{"formula": "PbCu2SrSe4", "sg": "Ama2", "xc": "r2SCAN+rVV10", "density of states within about 0.4 eV of the Fermi energy [states/eV per atom]": 0.485}